crystal; symmetry; system; functional; remark; result
tetragonal BaSr2Ca3; P4/mmm, no. 123; neutral vacancy on the Ba sublattice, supercell size: 24 atoms; HSEsol; -; mean density of states in a window of roughly ±0.4 eV centred on EF 1.178 states/eV per atom
tetragonal Ba4ZnIn2; I4/mmm, no. 139; substitutional Ga on the Zn site, 1 of 4 replaced; rev-vdW-DF2; -; mean density of states in a window of roughly ±0.4 eV centred on EF 0.910 states/eV per atom
tetragonal MgSn3; I4/mmm, no. 139; substitutional Ga on the Sn site (site 2 of 2), 1 of 24 replaced; AM05; -; mean density of states in a window of roughly ±0.4 eV centred on EF 0.487 states/eV per atom
triclinic W4Mo4CoNi; P1, no. 1; -; PBEsol; -; "mean density of states in a window of roughly ±0.4 eV centred on EF 0.995 states/eV per atom; spin polarization near EF -3.94 %; largest local magnetic moment (spin contribution) 1.221 μ_B; mixing enthalpy with respect to Cm W2Mo2Co and Cm W2Mo2Ni -1.738 meV/atom"
Hf3S4Te2; P3m1; Zr substituting for Hf (site 2 of 3), 1 in 12; LDA; -; mean density of states in a window of roughly ±0.4 eV centred on EF 0.239 states/eV per atom
rhombohedral Y6BiO12; R-3, no. 148; -; r2SCAN+D3(BJ)+SOC; doubtful: a reported test of magnetic order or of stability may not show what is said of it; mean density of states in a window of roughly ±0.4 eV centred on EF 0.591 states/eV per atom
Ba5RhAu2; Pbam; neutral Rh vacancy, 32-atom cell; r2SCAN; -; mean density of states in a window of roughly ±0.4 eV centred on EF 0.768 states/eV per atom
monoclinic In5Te2SeS2; C2/m, no. 12; -; optB88-vdW; -; mean density of states in a window of roughly ±0.4 eV centred on EF 0.412 states/eV per atom
RuCu3Al6; P3m1; Si substituting for Al (site 3 of 6), 1 in 24; PBEsol; -; mean density of states in a window of roughly ±0.4 eV centred on EF 0.210 states/eV per atom
tetragonal Ba4BiSe2; I4_1/amd, no. 141; -; vdW-DF2; -; mean density of states in a window of roughly ±0.4 eV centred on EF 0.685 states/eV per atom
trigonal Ru3Rh2Co5; P3m1, no. 156; substitutional Ga on the Co site (site 5 of 5), doped with 6.67% gallium; OFR2; -; "mean density of states in a window of roughly ±0.4 eV centred on EF 1.175 states/eV per atom; spin polarization near EF -8.45 %; total magnetic moment per cell 19.49 μ_B; largest local magnetic moment (spin contribution) 1.791 μ_B"
trigonal ZrOsAs; P31m, no. 157; -; HSE06; doubtful: the cell's symmetry or starting geometry may have kept it from a lower structure; mean density of states in a window of roughly ±0.4 eV centred on EF 0.389 states/eV per atom
pyrochlore La2Ir2O7; -; substitutional N on the O site (next to 4 La), 1 of 28 replaced; r2SCAN+D3(BJ); -; mean density of states in a window of roughly ±0.4 eV centred on EF 0.404 states/eV per atom
SrMg5Y4; P4/mmm; neutral Mg vacancy (site 3 of 3), 40-atom cell; AM05; -; mean density of states in a window of roughly ±0.4 eV centred on EF 1.067 states/eV per atom
monoclinic BaSr3Au4Sn4; C2/m, no. 12; -; r2SCAN; -; mean density of states in a window of roughly ±0.4 eV centred on EF 0.522 states/eV per atom
orthorhombic CrPd6Zn; Pmmm, no. 47; substitutional Ni on the Pd site (next to 2 Cr, 8 Pd and 2 Zn), 1 of 24 replaced; BEEF-vdW; -; "mean density of states in a window of roughly ±0.4 eV centred on EF 0.971 states/eV per atom; spin polarization near EF -3.35 %; largest local magnetic moment (spin contribution) 2.958 μ_B"
La8Ge3AsTe4; R-3m; neutral Te vacancy (site 1 of 2), 32-atom cell; HSE06; -; mean density of states in a window of roughly ±0.4 eV centred on EF 0.309 states/eV per atom
trigonal CoAl6Si2; P31m, no. 157; neutral vacancy on the Al sublattice (12-fold site), supercell size: 27 atoms; PBEsol; -; mean density of states in a window of roughly ±0.4 eV centred on EF 0.329 states/eV per atom
RuCu2O5; C2/m; neutral Cu-on-Ru antisite, 32-atom cell; HSE06; -; mean density of states in a window of roughly ±0.4 eV centred on EF 0.235 states/eV per atom
hexagonal Zr2NiZn3; P6_3/mmc, no. 194; -; AM05; -; mean density of states in a window of roughly ±0.4 eV centred on EF 0.886 states/eV per atom
rhombohedral TaSi7C8; R3m, no. 160; substitutional N on the C site (site 7 of 8), doped with 12.5% nitrogen; r2SCAN; -; mean density of states in a window of roughly ±0.4 eV centred on EF 0.106 states/eV per atom
trigonal Sr3Ta2TiO9; P-3m1, no. 164; neutral vacancy on the Sr sublattice (site 1 of 2), supercell size: 45 atoms; r2SCAN+SOC; -; mean density of states in a window of roughly ±0.4 eV centred on EF 0.211 states/eV per atom
ScMoNi6; Pmm2; Mn substituting for Mo, 1 in 4; r2SCAN; -; "mean density of states in a window of roughly ±0.4 eV centred on EF 0.841 states/eV per atom; spin polarization near EF -6.56 %; total magnetic moment per cell 5.559 μ_B; largest local magnetic moment (spin contribution) 3.737 μ_B"
hexagonal Ti2ZnN; P6_3/mmc, no. 194; -; revTPSS; -; mean density of states in a window of roughly ±0.4 eV centred on EF 0.537 states/eV per atom